First-principles data

[r2SCAN meta-GGA] ordered Zr0.5Ti0.5N (P6_3/mmc): density = 6.38 g/cm³, cohesive energy = 6.83 eV/atom, states at Fermi level = 0.082 per eV per atom
[r2SCAN meta-GGA] LiBC (Cmce): bulk modulus = 127 GPa
[r2SCAN meta-GGA] Sr3Zn2Sn2 (Immm), (001) facet: adsorption energy of whole NH3 in r2SCAN = -0.67 eV
[r2SCAN meta-GGA] Mn4AlB5 (Cmcm): largest atomic moment = 2.64 μB, lead of parallel spins over the best other order = -90 meV per magnetic atom